half-Heusler MgNiBi in F-43m ((111) top surface, current along [10-1], single crystal with fully diffuse surfaces) was studied in r2SCAN + a Boltzmann size-effect model (remark: not checked against measurements; its bulk resistivity comes from a calculation that missed its lab check), where its line resistivity at 295 K (5 nm CD, aspect ratio 1) equals 34.1 uOhm cm, its line resistivity at 295 K (10 nm CD, aspect ratio 1) equals 21.7 uOhm cm and its line resistivity at 295 K (20 nm CD, aspect ratio 1) equals 15.5 uOhm cm. hexagonal RhB (single-crystalline, (10-10) top surface, I ∥ [-12-10], specularity parameter p = 0 at all surfaces) was studied in r2SCAN + a Boltzmann size-effect model (remark: not checked against measurements; its bulk resistivity comes from a calculation that missed its lab check), where its line resistivity at 295 K (5 nm CD, aspect ratio 1) equals 48.8 uOhm cm, its line resistivity at 295 K (10 nm CD, aspect ratio 1) equals 29.3 uOhm cm and its line resistivity at 295 K (20 nm CD, aspect ratio 1) equals 19.0 uOhm cm.